Simulation summary

According to optB88-vdW, cubic Nb2VMo [Fm-3m, No. 225] has a near-Fermi-level density of states (DOS, window half-width ≈ 0.2 eV) of 1.254 states/eV per atom and an average Fermi velocity of 4.848 10⁵ m/s.
At the PBEsol level, tetragonal antimony telluride (Sb2Te3) [I41md, No. 109] shows a near-Fermi-level density of states (DOS, window half-width ≈ 0.2 eV) of 0.205 states/eV per atom.
According to r²SCAN, orthorhombic Hf3TiIr4 [Imm2, No. 44] (-1% biaxial strain in the (100) plane) has a near-Fermi-level density of states (DOS, window half-width ≈ 0.2 eV) of 0.612 states/eV per atom, a strain energy of 4.697 meV atom⁻¹ and an avg. in-plane stress (+ = tension) of -4.491 GPa.
According to OFR2, orthorhombic Co3In2B2 [Cmmm, No. 65] has a near-Fermi-level density of states (DOS, window half-width ≈ 0.2 eV) of 0.593 states/eV per atom, a spin polarization ratio near the Fermi energy of -13.46 % and a largest on-site spin moment of 0.300 μB.
At the HSEsol level, tetragonal CaAu2Si2 [I4/mmm, No. 139] shows a near-Fermi-level density of states (DOS, window half-width ≈ 0.2 eV) of 0.238 states/eV per atom.
At the PBEsol+D3(BJ) level, In3Au4Zn [P4/mmm] (on the lattice of Mg3Au4Zn) shows a near-Fermi-level density of states (DOS, window half-width ≈ 0.2 eV) of 0.318 states/eV per atom.
At the HSE06 level, tetragonal Mg4CuGa [I422, No. 97] (+3% biaxial strain in the (100) plane) shows a near-Fermi-level density of states (DOS, window half-width ≈ 0.2 eV) of 0.291 states/eV per atom, a strain energy of 4.368 meV atom⁻¹ and an avg. in-plane stress (+ = tension) of 1.401 GPa.
At the PBEsol level, VW2CN2 [C2] (at 5 GPa) shows a near-Fermi-level density of states (DOS, window half-width ≈ 0.2 eV) of 0.340 states/eV per atom.